Simulation summary

Formula & Space group & System & Method & Result & measured \\
\hline
tetragonal Sr$_{2}$IrAgC & P4/mmm & - & DFT-r2SCAN & formation energy per atom -0.3 eV/atom & - \\
triclinic NaAgHgSiSeTe$_{3}$ & P1 & - & DFT-HSE06 & formation energy per atom -0.4 eV/atom & - \\
rhombohedral BiSbAs$_{2}$ & R3m & uniaxially strained by -1% along [1-100] & r2SCAN+D3(BJ) & lowest zone-center optical phonon frequency (negative if imaginary) 45.34 1/cm & - \\
ZnSe & - & pressure: 0.5 GPa & DFT-PBEsol & calculated bandgap energy 1.3 eV & ZnSe (F-43m) at ambient pressure: band gap = 2.58 eV (298 K) \\